{"formula": "HfAu", "sg": "P4/mmm", "case": "(210) surface", "xc": "r²SCAN", "work function [eV]": 4.14}
{"formula": "hexagonal BaSi4O9", "sg": "P-6c2, No. 188", "xc": "r²SCAN", "density-of-states mass of the electrons [mₑ]": 0.63, "density-of-states mass of the holes [mₑ]": 6.39, "electrons' least distance to the next band, among the states near their edge [eV]": 0.96, "electron mass in the lightest direction [mₑ]": 0.44, "electron mass in the heaviest direction [mₑ]": 0.80, "distance from the electrons' edge to the other spin's [eV]": 0.00}
{"formula": "rhombohedral BiGeTe3", "sg": "R-3, No. 148", "case": "carriers: holes, per-atom: 0.1", "xc": "r²SCAN", "superconducting temperature with 0.1 holes per atom in r2SCAN [K]": 0.0, "superconducting temperature by anisotropic theory with 0.1 holes per atom in r2SCAN [K]": 0.0, "electron-phonon coupling λ with 0.1 holes per atom in r2SCAN": 0.24, "logarithmic mean energy of the phonons that couple with 0.1 holes per atom in r2SCAN [meV]": 6.4}
{"formula": "ilmenite-type zinc metatitanate", "sg": "R-3, No. 148", "case": "gap: HSE06, wavelength: 589, thickness: 500", "xc": "an independent-particle absorption spectrum (r²SCAN, shifted to HSE06's gap)", "calculated height of the onset of absorption above the band gap [eV]": 0.11, "refractive index at 589 nm": 2.26, "birefringence at 589 nm": 0.160}
{"formula": "orthorhombic In5Pt2Sc4", "sg": "Pbam, No. 55", "xc": "r²SCAN", "formation energy [eV per atom]": -0.79}
{"formula": "monoclinic Sc6TeSe5", "sg": "C2/m, No. 12", "xc": "r²SCAN", "magnetic moment [μB per atom]": 0.00}
{"formula": "LiSnP", "sg": "P63mc", "case": "temperature: 300", "xc": "Boltzmann equation in the hybrid HSE06", "mean lattice thermal conductivity in HSE06 at 300 K [W/(m K)]": 7.21, "lattice thermal conductivity in its worst direction at 300 K by the Boltzmann equation in HSE06 [W/(m K)]": 3.59, "ratio of the best direction's lattice thermal conductivity to the worst's at 300 K by the Boltzmann equation in HSE06": 2.51, "mean width of the phonons, as a share of their frequency, at 300 K by the Boltzmann equation in HSE06 [%]": 2.79, "share of the lattice thermal conductivity that is tunnelling between modes at 300 K by the Boltzmann equation in HSE06 [%]": 1.65}
{"formula": "NiAs-type SnPt", "sg": "P6_3/mmc, No. 194", "xc": "r²SCAN", "magnetic moment [μB per atom]": 0.00}
{"formula": "orthorhombic Al2NiSc", "sg": "Cmcm, No. 63", "xc": "phonons alone in r²SCAN, at 300 K", "mean free path of electrons at 300 K in r2SCAN [nm]": 10.1}
{"formula": "monoclinic Al2Te5", "sg": "C2/m, No. 12", "xc": "an independent-particle absorption spectrum (r²SCAN, shifted to HSE06's gap)", "calculated height of the onset of absorption above the band gap [eV]": 0.49, "birefringence at 589 nm": 4.023, "refractive index at 589 nm": 5.34}
{"formula": "Th2HfB6C3", "sg": "P6/mmm", "xc": "Eliashberg theory (on r²SCAN's linear response, with PBEsol's spin-orbit correction)", "Sommerfeld coefficient γ in r2SCAN, with any correction for spin-orbit coupling [mJ/(mol K²)]": 10.38, "superconducting temperature by anisotropic Eliashberg theory in r2SCAN, with any correction for spin-orbit coupling [K]": 0.5, "electron-phonon coupling λ": 0.39, "superconducting temperature by isotropic Eliashberg theory in r2SCAN, with any correction for spin-orbit coupling [K]": 0.4, "London penetration depth without defects in r2SCAN, with any correction for spin-orbit coupling [nm]": 69, "coherence length without defects in r2SCAN, with any correction for spin-orbit coupling [nm]": 1020}
{"formula": "α-bismuth tetratitanate", "xc": "DD-RSH-CAM with spin-orbit coupling", "calculated excess of the least direct gap over the band gap by DD-RSH-CAM [eV]": 0.36}
{"formula": "Fe13Ga3", "sg": "Amm2", "case": "(001) surface", "xc": "r²SCAN", "surface energy [J/m²]": 2.07}
{"formula": "rhombohedral TiMoP3O12", "sg": "R-3, No. 148", "xc": "HSE", "calculated least direct gap [eV]": 1.63}
{"formula": "cubic Hg3PtCs", "sg": "Pm-3m, No. 221", "case": "(100) facet", "xc": "r²SCAN", "work function [eV]": 2.44}
{"formula": "pyrite-type platinum pernitride", "xc": "r²SCAN", "magnetic moment [μB per atom]": 0.00}
{"formula": "orthorhombic ZrCa2O4", "sg": "Pbam, No. 55", "xc": "HSE", "calculated least direct gap [eV]": 5.47}
{"formula": "trigonal ScAgSe2", "sg": "P-3m1, No. 164", "case": "(10-11) facet", "xc": "r²SCAN", "surface energy [J/m²]": 0.40}
{"formula": "trigonal Cd3Te2S", "sg": "P3m1, No. 156", "xc": "r²SCAN's bands fitted to HSE06's (with spin-orbit coupling)", "band gap of the bands used, in HSE06 with spin-orbit coupling [eV]": 0.70}
{"formula": "Zr3SnO8", "sg": "P-43m", "xc": "r²SCAN", "magnetic moment [μB per atom]": 0.00}
{"formula": "tetragonal Ga3Ag3SiS8", "sg": "P-4, No. 81", "xc": "HSE", "formation energy [eV per atom]": -0.66}
{"formula": "orthorhombic Sc2SeS2", "sg": "Fddd, No. 70", "case": "temperature: 600, bands: hse06, carriers: electrons, doping: 19", "xc": "strained cells' levels (r²SCAN, without spin-orbit coupling)", "electrons' deformation potential [eV]": 3.3}
{"formula": "tetragonal Nb3Se2", "sg": "I4/mmm, No. 139", "xc": "r²SCAN", "phonon-limited resistivity at 300 K [μΩ cm]": 27.8}
{"formula": "orthorhombic La4As3S", "sg": "Cmmm, No. 65", "xc": "LDA", "bulk modulus [GPa]": 80}
{"formula": "trigonal calcium nitride", "sg": "P-3m1, No. 164", "xc": "TASK", "calculated band gap [eV]": 2.92, "measured": "Ca3N2 (α, anti-bixbyite, Ia-3): band gap 1.55 eV"}
{"formula": "monoclinic NbMnLaCaO6", "sg": "Pc, No. 7", "xc": "r²SCAN", "magnetic moment [μB per atom]": 0.00}
{"formula": "α-cadmium sulphate", "sg": "Pmn2_1, No. 31", "xc": "HSE", "calculated least direct gap [eV]": 5.70}
{"formula": "rhombohedral Zn6RhLi12", "sg": "R-3, No. 148", "xc": "r²SCAN", "depth of absorption at 30.4 nm by TDDFT [nm]": 51.1, "depth of absorption at 58.4 nm by TDDFT [nm]": 38.2, "reflectance at 30.4 nm by TDDFT [%]": 0.07, "reflectance at 58.4 nm by TDDFT [%]": 0.80, "depth of absorption at 30.4 nm over that at 58.4 nm": 1.34}
{"formula": "cubic perovskite strontium stannate", "xc": "r²SCAN", "magnetic moment [μB per atom]": 0.00}
{"formula": "NbIBr2Cl", "sg": "C2/m", "case": "(10-1) surface", "xc": "r²SCAN+rVV10", "surface energy [J/m²]": 0.15}
{"formula": "orthorhombic InCu3", "sg": "Pmmn, No. 59", "xc": "r²SCAN, from the Fermi surface", "mean plasma frequency [eV]": 8.23}
{"formula": "W2TeS3", "sg": "P3m1", "xc": "vdW-DF-cx", "formation energy [eV per atom]": -0.64}